Computed values

| Compound | Case | Method | Remark | Transition-state energy relative to the separated reactants [eV] | Surface reaction barrier starting from the adsorbed state [eV] |
|---|---|---|---|---|---|
| hydroxylated α-cristobalite SiO2(101) (4.9 single silanols/nm²) | reaction O-H* + Ru(EtCp)2 → O-Ru(EtCp)* + EtCpH (Ru(EtCp)2 = bis(ethylcyclopentadienyl)ruthenium) at a full inhibitor layer of (dimethylamino)trimethylsilane (bound by SiMe3(NMe2) + H* → SiC3H9* + C2H7N; 2.5 per nm²), 1.63 nm² cell | r2SCAN+rVV10 | not checked against measurements; a higher saddle may lie on the way | 3.02 | 3.65 |